r²SCAN+D3(BJ) gives an atomically thin sheet of ordered Hf0.5Ti0.5Se1.25Te0.75 (Pm) (layer count 2) a work function Φ of 5.1 eV.
HSE gives the CaTl2Br4 (100) surface (C2/m) (6.1 Å thick layer) a mean nearest-neighbor separation of 2.962 Å, a geometric slab thickness excluding atomic radii of 3.849 Å and a shortest interatomic contact of 2.896 Å.
r²SCAN+SOC predicts that Rh_Pd[0] in Sc4Rh2PdZn (R-3m) (32 atoms/cell) has a density of states within about 0.4 eV of the Fermi energy of 0.534 states/eV per atom.
HSEsol predicts that the TiPt2Zn2 (001) surface (C2/m) (13.3 Å thick layer) has a work function Φ of 4.7 eV.
r²SCAN predicts that Mn substituting for Sn in L12 Pd3Sn (Pm-3m) (1 in 8) (remark: doubtful: the moment doesn't fit the electron count, so bands are partly filled on this k-mesh) has a total magnetic moment per cell of 4.703 μB and a max. atomic spin moment ms of 4.384 μB.
r²SCAN predicts that Hg2V2O7 (C2/m) has an a-axis length of 7.290 Å, a b of 9.104 Å, a c of 5.042 Å, a theoretical density of 6.278 g/cm^3, a mean nearest-neighbor separation of 1.812 Å and a mean interatomic distance between mercury and its 6 nearest neighbouring atoms of 2.369 Å.
HSE12s gives the Cd2HgTe3 (110) surface (Cmc2_1) (13.8 Å thick layer) an ionization potential of 5.8 eV.
r²SCAN gives CaTi2O5 (P-1) (remark: doubtful) a hole effective mass mh* harmonically averaged over directions of 5.029 m₀.
r²SCAN+rVV10 predicts that Bi substituting for Ge in NbGe2 (P3212) (1 in 18) has a substitution energy of 1.8 eV.
AM05 predicts that a neutral K vacancy in KPbIrH6 (P3m1) (72-atom cell, from the pure elements) (remark: doubtful: it includes the strain energy of another functional's geometry) has a formation energy E_f of 2.5 eV.
r²SCAN predicts that Ni6Zn2C (Fm-3m) has a density of states within about 0.4 eV of the Fermi energy of 0.449 states/eV per atom.
r²SCAN+D3(BJ) predicts that TiPtS3Te (P3m1) has an a-axis length of 3.602 Å and a c of 11.20 Å.